DFT-LDA run on SnAl3Ca2Ge4 (Cm) (remark: doubtful: it includes the strain energy of another functional's geometry) finished: mixing energy relative to CaAl2Ge2 and CaSn2Ge2 in the P-3m1 structure = 37.97 meV atom⁻¹
PET-MAD-S 1.6 (machine-learned potential) run on CaAlSnGe2 (Cm) (remark: doubtful: the cell and its end members may not have kept one structure) finished: mixing energy relative to CaAl2Ge2 and CaSn2Ge2 in the P-3m1 structure = 80.14 meV atom⁻¹